Simulation summary

Q: What does DFT (r2SCAN) give for CaZn₅ (P6/mmm) (remark: doubtful)?
A: The average DOS within approximately ±0.4 eV of the Fermi level is 0.320 states/eV per atom.

Q: What does DFT (PBE) give for a neutral vacancy on the Ta sublattice (4-fold site) in Ta₈C₅ (R3̄m) (periodic cell with 26 atoms)?
A: The average DOS within approximately ±0.4 eV of the Fermi level is 0.442 states/eV per atom.

Task: estimate the DFT (r2SCAN) result for LiFeP (P4/nmm).
Answer: average DOS within approximately ±0.4 eV of the Fermi level 0.538 states/eV per atom

Task: estimate the DFT (r2SCAN) result for Nb₆CN₂ (P3̄1m).
Answer: average DOS within approximately ±0.4 eV of the Fermi level 0.349 states/eV per atom

Q: What does DFT (PBEsol) give for a neutral Pd vacancy in Co2Pd (Immm) (27-atom cell)?
A: The average DOS within approximately ±0.4 eV of the Fermi level is 1.137 states/eV per atom, the spin polarisation of the electronic states near the Fermi level is -69.94 %, the total magnetic moment per cell is 34.52 Bohr magnetons and the largest atomic spin magnetic moment is 1.852 Bohr magnetons.

Task: estimate the DFT (PBEsol) result for Ti2HfCN2 (P3m1) (under +1% of biaxial strain in the (0001) plane).
Answer: average DOS within approximately ±0.4 eV of the Fermi level 0.352 states/eV per atom

Task: estimate the DFT (PBEsol) result for a neutral vacancy on the Al sublattice (11-fold site) in delta-Pd₂Al₃ (periodic cell with 30 atoms).
Answer: average DOS within approximately ±0.4 eV of the Fermi level 0.299 states/eV per atom

Task: estimate the DFT (r2SCAN) result for a neutral C interstitial in Al3In (I4/mmm) (36-atom cell).
Answer: average DOS within approximately ±0.4 eV of the Fermi level 0.391 states/eV per atom

Task: estimate the DFT (r2SCAN) result for a neutral O interstitial defect in PdNi₃Si₄ (P2₁/m) (periodic cell with 32 atoms).
Answer: average DOS within approximately ±0.4 eV of the Fermi level 0.300 states/eV per atom

Q: What does DFT (PBEsol) give for a neutral H interstitial defect in ThCr₂Si₂ (I4/mmm) (periodic cell with 25 atoms)?
A: The average DOS within approximately ±0.4 eV of the Fermi level is 0.833 states/eV per atom, the total magnetic moment per cell is 0.001 Bohr magnetons and the largest atomic spin magnetic moment is 1.917 Bohr magnetons.

Q: What does DFT (r2SCAN) give for CuAu-I-type PtMn?
A: The average DOS within approximately ±0.4 eV of the Fermi level is 0.260 states/eV per atom, the spin polarisation of the electronic states near the Fermi level is -7.08 % and the largest atomic spin magnetic moment is 4.090 Bohr magnetons.
In experiments on it, the ordered moment is 4.3 μB (for Mn, atomically ordered).

Q: What does DFT (PBE) give for a neutral H interstitial defect in Pb₂TiNbO₆ (P4/mmm) (periodic cell with 30 atoms)?
A: The average DOS within approximately ±0.4 eV of the Fermi level is 0.193 states/eV per atom.

Task: estimate the DFT (PBEsol) result for a neutral vacancy on the Ta sublattice in TaC (tantalum carbide) (I4/mmm) (biaxially strained by -1.6% in the (001) plane, cell of 32 atoms).
Answer: average DOS within approximately ±0.4 eV of the Fermi level 0.305 states/eV per atom

Q: What does LAK give for Ti6AlTlN2 (Fm-3m) (remark: doubtful)?
A: The average DOS within approximately ±0.4 eV of the Fermi level is 1.014 states/eV per atom.

Task: estimate the DFT (PBEsol) result for neutral interstitial N in Ta₂NbN₃ (P6̄2c) (periodic cell with 36 atoms).
Answer: average DOS within approximately ±0.4 eV of the Fermi level 0.096 states/eV per atom

Task: estimate the DFT (PBE) result for AlCu (R3̄m).
Answer: average DOS within approximately ±0.4 eV of the Fermi level 0.327 states/eV per atom

Task: estimate the DFT (PBEsol) result for a Hf substitutional on Ti in B27 titanium monosilicide (6.25% Hf substitution).
Answer: average DOS within approximately ±0.4 eV of the Fermi level 0.395 states/eV per atom

Q: What does SCAN give for Ti4Al3Si4Ge (C2)?
A: The average DOS within approximately ±0.4 eV of the Fermi level is 0.604 states/eV per atom.

Task: estimate the r2SCAN+rVV10 result for a P substitutional on S (next to 3 Nb) in TaNbSeSTe₂ (P3m1) (on 1 of 6 sublattice sites).
Answer: average DOS within approximately ±0.4 eV of the Fermi level 0.676 states/eV per atom

Q: What does AM05 give for PbGe (F4̄3m)?
A: The average DOS within approximately ±0.4 eV of the Fermi level is 0.176 states/eV per atom and the highest Γ-point phonon frequency of the simulation cell is 179.5 cm^-1.

Q: What does DFT (PBEsol) give for a neutral vacancy on the Si sublattice in Sr₂Ni₂SiGe (Pmm2) (periodic cell with 24 atoms)?
A: The average DOS within approximately ±0.4 eV of the Fermi level is 0.752 states/eV per atom.

Task: estimate the optB86b-vdW result for NbMoCN (P3m1).
Answer: average DOS within approximately ±0.4 eV of the Fermi level 0.328 states/eV per atom

Q: What does DFT (PBEsol) give for an O substitutional on P in Ca₂P (R3̄m) (25% O doping, -1% biaxial strain in the (0001) plane)?
A: The average DOS within approximately ±0.4 eV of the Fermi level is 0.509 states/eV per atom.

Q: What does LAK give for a Nb substitutional on Zr in ZrTiN₂ (P3m1) (on 1 of 9 sublattice sites)?
A: The average DOS within approximately ±0.4 eV of the Fermi level is 0.301 states/eV per atom.

Q: What does DFT (r2SCAN) give for a neutral Ni vacancy in RhNiAs (P4/nmm) (24-atom cell)?
A: The average DOS within approximately ±0.4 eV of the Fermi level is 0.230 states/eV per atom.

Task: estimate the r2SCAN+D3(BJ) result for a neutral vacancy on the La sublattice in La₂Al₂I (P6₃/mmc) (periodic cell with 30 atoms).
Answer: average DOS within approximately ±0.4 eV of the Fermi level 0.457 states/eV per atom

Task: estimate the optB88-vdW result for Ag₂Au (C2/c).
Answer: average DOS within approximately ±0.4 eV of the Fermi level 0.261 states/eV per atom

Q: What does DFT (PBEsol) give for SrCu₂Sb₂ (P4/nmm)?
A: The average DOS within approximately ±0.4 eV of the Fermi level is 0.304 states/eV per atom.

Q: What does DFT (PBE) give for an atomically thin sheet of NbSSe (remark: doubtful: the average over energy may be far from the value at the Fermi level itself, and can even change the other way)?
A: The average DOS within approximately ±0.4 eV of the Fermi level is 0.691 states/eV per atom.

Task: estimate the DFT (r2SCAN) result for a Hf substitutional on Zr in Co₂ZrSi₂ (I4/mmm) (on 1 of 5 sublattice sites).
Answer: average DOS within approximately ±0.4 eV of the Fermi level 0.486 states/eV per atom

Q: What does DFT (PBEsol) give for a Ni substitutional on Ag in Li₂AgIn (F4̄3m) (on 1 of 8 sublattice sites)?
A: The average DOS within approximately ±0.4 eV of the Fermi level is 0.339 states/eV per atom.

Q: What does DFT (PBE) give for a neutral Cu antisite on the Au site in AuCuAl₄ (I422) (periodic cell with 24 atoms)?
A: The average DOS within approximately ±0.4 eV of the Fermi level is 0.332 states/eV per atom.